DFT results

Within MACE-MPA-0 (machine-learned potential), Sc2Ga2SiO8 in C2/m is found to have an atomic volume of 11.9 Å³/atom.
Within r2SCAN meta-GGA, As3N5 in Imm2 (+2.4% biaxial strain in the (100) plane, other dimensions held) is found to have a computed E$_{gap}$ of 1.43 eV.